First-principles data

compound  symmetry  case  method  remark  substitution energy [eV]
tetragonal Ni4Cu3Zn  I4/mmm  point defect Ga_Zn, 1 out of 4  BEEF-vdW  doubtful: it includes the strain energy of another functional's geometry  -0.8